Calculated properties

With r2SCAN with HSE06 band edges, we obtain for Se vacancy in Cu3VSe4 (P-43m) (remark: further charges may be stable) a zero-phonon line for electron capture in charge state +1 of 0.94 eV, a Franck-Condon shift d$_{FC}$ for capture of an electron by a center of charge +1 of 0.21 eV, a mean phonon energy ħω for electron capture at q = +1 of 13 meV, a lower limit on the Huang–Rhys factor for electron capture by a center of charge +1 of 15.2, a classical barrier for electron capture by multiphonon emission at a center of charge +1 of 0.65 eV and a free-to-bound emission peak (radiative electron capture, initial q = +1) of 0.73 eV.